compound & space group & system & theory & remark & ΔEf [eV] \\
\hline
Sc2SeTe2 & - & neutral Se vacancy in a sheet, 35-atom cell, from the pure elements & PET-OMat-S (machine-learned potential) & - & 3.38 \\
ScGa3C3 & P63/mmc & neutral H interstitial, 56-atom cell, from the pure elements & r2SCAN & doubtful & 0.89 \\
Mg4S2SeTe & Cmmm & neutral point defect v_S, 32-atom cell, chemical potentials of the pure elements & PBEsol & - & 4.11 \\
ordered Ga0.5Al1.5O3 & R3 & neutral point defect H_i, 40-atom cell, chemical potentials of the pure elements & MACE-MPA-0 (machine-learned potential) & - & 1.31 \\
ScAl3O6 & R3 & neutral Al vacancy (site 3 of 3), 40-atom cell, from the pure elements & PBEsol & - & 11.92 \\
α-germanium nitride & - & neutral point defect v_N (site 2 of 4), germanium-rich, 28 atoms/cell & PET-OMat-S (machine-learned potential) & - & 2.19 \\
GaIn5N6 & P3m1 & neutral point defect v_N (site 6 of 6), 36-atom cell, chemical potentials of the pure elements & revPBE+D3(BJ) & doubtful: it includes the strain energy of another functional's geometry & 2.07 \\
PbCdSSe & R3m & neutral point defect v_Se, 28-atom cell, chemical potentials of the pure elements & MACE-MPA-0 (machine-learned potential) & doubtful: it includes the strain energy of another functional's geometry & 1.48 \\
HfSi4C5 & I-4 & neutral point defect Si_C (next to 1 Hf and 3 Si), 40-atom cell, chemical potentials of the pure elements & r2SCAN & - & 3.49 \\
Mn6TeSe5 & R32 & neutral point defect v_Se (site 2 of 2), 24-atom cell, chemical potentials of the pure elements & PBE & - & 3.09 \\
Mo4SSe7 & P3m1 & neutral H interstitial, 36-atom cell, from the pure elements & PET-OMat-S (machine-learned potential) & doubtful: it includes the strain energy of another functional's geometry & 0.56 \\
ordered Hf0.75Zr0.25O2 & Amm2 & neutral point defect v_O (site 1 of 6), 24-atom cell, chemical potentials of the pure elements & PBEsol & - & 6.13 \\
SrLaCuO4 & I4mm & neutral point defect v_O (next to 1 Cu and 1 La), 35-atom cell, chemical potentials of the pure elements & PBEsol & - & 2.43 \\
GaBSb2 & P-4m2 & neutral point defect Sb_i, 32-atom cell, chemical potentials of the pure elements & SevenNet-0+D3(BJ) (machine-learned potential) & - & 2.44 \\
Co2NiSi6 & C2/m & neutral point defect v_Co, 36-atom cell, chemical potentials of the pure elements & PBEsol & - & 2.75 \\
TiSi2O6 & C222 & neutral point defect v_O (next to 2 Si), 36-atom cell, chemical potentials of the pure elements & SevenNet-l3i5 (machine-learned potential) & - & 5.72 \\
NaPdPSe4 & Fmmm & neutral P-on-Pd antisite, 28-atom cell, from the pure elements & PBEsol & - & 1.57 \\
ordered Ge0.5Si2.5N4 & I-4 & neutral point defect H_i, 28-atom cell, chemical potentials of the pure elements & r2SCAN & doubtful: it includes the strain energy of another functional's geometry & 3.04 \\
vacancy-ordered double perovskite rubidium hexachloroplatinate & Fm-3m & neutral point defect v_Pt, 36-atom cell, chemical potentials of the pure elements & r2SCAN+rVV10 & doubtful: it includes the strain energy of another functional's geometry & 6.06 \\
Ga7Te10 & R32 & neutral point defect v_Ga (site 1 of 3), tellurium-rich, 34 atoms/cell & PET-OMat-S (machine-learned potential) & - & 0.99 \\
CaAg & Cmcm & neutral Ca vacancy, 24-atom cell, Ag-rich & PBEsol & - & 1.51 \\
Sc2BC2 & I4/mmm & neutral point defect v_B, referenced to the elemental phases, 25 atoms per supercell, biaxial ε∥ = -0.75% in (001) & PET-OMat-S (machine-learned potential) & - & 2.90 \\
Sr2TiSnO6 & I4/m & neutral point defect v_Sr, 30-atom cell, chemical potentials of the pure elements & MACE-MPA-0 (machine-learned potential) & - & 8.36 \\
MgCd5S3Te3 & Pm & neutral point defect v_S (next to 2 Cd and 2 Mg), 24-atom cell, chemical potentials of the pure elements & r2SCAN & doubtful: it includes the strain energy of another functional's geometry & 3.48 \\
ordered PbS0.5Se0.5 & R-3m & neutral point defect Li_i, 28-atom cell, chemical potentials of the pure elements & PBEsol & - & -0.34 \\
pyrochlore lanthanum stannate & - & neutral point defect v_O (next to 4 La), 44-atom cell, chemical potentials of the pure elements & r2SCAN & - & 7.63 \\
TiMoSeTe3 & P3m1 & neutral point defect Mo_Ti, 24-atom cell, chemical potentials of the pure elements & rev-vdW-DF2 & - & 1.61 \\
SnSi4C5 & I-4m2 & neutral Sn interstitial, 50-atom cell, from the pure elements & PBE+D3 & doubtful: it includes the strain energy of another functional's geometry & 10.61 \\
ordered Sc0.5Al0.5N & P4/mmm & neutral point defect Sc_Al, 32-atom cell, chemical potentials of the pure elements & MACE-MPA-0 (machine-learned potential) & - & -2.27 \\
Ga4PAsSb2 & P1 & neutral point defect v_Sb (site 2 of 2), 32-atom cell, chemical potentials of the pure elements & MACE-MPA-0 (machine-learned potential) & - & 1.70 \\
PtNiSi & P3m1 & neutral point defect v_Si (next to 3 Ni and 4 Pt), 24-atom cell, chemical potentials of the pure elements & SevenNet-0 (machine-learned potential) & - & 2.57 \\
In2AlN3 & P3m1 & neutral Al-on-In antisite (site 1 of 2), 24-atom cell, from the pure elements & PBEsol & - & -2.94 \\